| crystal | space group | case | functional | a_iso(¹⁴N) [MHz] | ¹⁴N anisotropic hyperfine constant b (A∥ = a + 2b) [MHz] | quadrupolar coupling constant CQ for nitrogen-14 [MHz] | local spin population from Voronoi analysis [electrons] |
|---|---|---|---|---|---|---|---|
| β-Si3N4 | P63/m | C on Si's site, charge +1, spin 1/2, about Cs symmetry, nucleus: N with 3 Si at 1.73 to 1.75 Å, 2.77 Å from the atom with the most spin, mean of 2 alike | DD-PBE0 on HSE06 geometries | 6.48 | 3.89 | -1.91 | 0.066 |